Task: estimate the r²SCAN result for the Σ3 (110)/(114)[1-10] asymmetric tilt grain boundary in rock-salt ZrN.
Answer: minimum N-N distance 2.81 Å, minimum N–Zr separation 2.12 Å and minimum Zr-Zr distance 3.08 Å

Task: estimate the HSE06 (partly with r2SCAN force constants) + T-matrix and Boltzmann transport result for a Cu interstitial defect (Cu_i) in zincblende BP (F-43m) (charge +1, defect conc. 1E20 cm-3, w/o free-carrier scattering) (remark: the same calculation in r2SCAN missed its lab check on dopants that give free carriers).
Answer: κ_ph at T = 200 K 293 W/m-K, κ_ph at T = 400 K 153 W/m-K and κ_ph at T = 600 K 109 W/m-K

Q: What does r2SCAN+rVV10 give for perovskite SrTiO3 with 4 Ba for Sr in 8 formula units (one quasi-random cell, (001) film clamped to the lattice of SrRuO3, space group P42mc) (remark: not checked against measurements; for one orientation of the dopants)?
A: The effective coordination number of Ba is 11.9, the Δr_max(Ba) from the ideal site is 0.08 Å, the avg. bond distance for Ti is 1.949 Å, the shortest bond distance involving titanium is 1.853 Å, the effective coordination number of Ti is 5.6 and the Δr_max(Ti) from the ideal site is 0.14 Å.

Q: What does LAK on r2SCAN geometries give for a Ga atom (bonded to 4 O; 3.88 Å from the defect) at an O vacancy holding one H (charge +1; as H on metal; the missing O was bonded to 2 In and 1 Zn; nearest metals In at 2.0 Å, In at 2.1 Å, Zn at 2.2 Å, Zn at 3.1 Å and Ga at 3.2 Å) in amorphous InGaZnO4 with a low mass density of 5.24 g cm⁻³ (remark: such values missed their lab check; a learned potential made the glass; the sign means little, as η is near 1)?
A: The ⁷¹Ga QCC (C_Q) is 19.7 MHz.